First-principles data

At the r²SCAN+rVV10 level, methoxo(methyl)bis(methylcyclopentadienyl)hafnium adsorbed on amorphous SiO2 with 4.1 OH per nm² (1.45 nm² cell) (remark: not checked against measurements; one patch of a glass that a learned potential made; the reference surface relaxed to a lower form; the slab has a lower form) shows an adsorption energy for molecular (undissociated) adsorption, negative if favorable of -1.55 eV.

At the optB88-vdW//r²SCAN+rVV10 level, MoOCl4 adsorbed on a full inhibitor layer of (dimethylamino)trimethylsilane (bound by SiMe3(NMe2) + H* → SiC3H9* + C2H7N; 2.7 per nm²), less one molecule per cell, on amorphous Al₂O₃ surface with an OH density of 7.2 nm⁻² (1.11 nm² periodic slab model) (remark: not checked against measurements; one patch of a glass that a learned potential made; the slab has a lower form) shows an adsorption energy for molecular (undissociated) adsorption, negative if favorable of -1.02 eV.

According to optB88-vdW//r²SCAN+rVV10, tricarbonyl(1,3-cyclohexadiene)ruthenium adsorbed on a full inhibitor layer of aniline (bound by aniline → C6H6N* + ½ H2; 1.9 per nm²) on clean Ru(0001) surface (1.57 nm² periodic slab model) (remark: not checked against measurements) has an adsorption energy for molecular (undissociated) adsorption, negative if favorable of -0.96 eV.

At the optB88-vdW//r²SCAN+rVV10 level, TiCl4 adsorbed on a full inhibitor layer of acetic acid (bound by AcOH + NH2* → C2H3O2* + NH3; 4.3 per nm²) on a-Si₃N₄ with an areal density of 4.3 per nm² for NH₂ and 4.3 per nm² for NH (1.16 nm² periodic slab model) (remark: not checked against measurements; one patch of a glass that a learned potential made; the slab has a lower form) shows an adsorption energy for molecular (undissociated) adsorption, negative if favorable of -1.05 eV.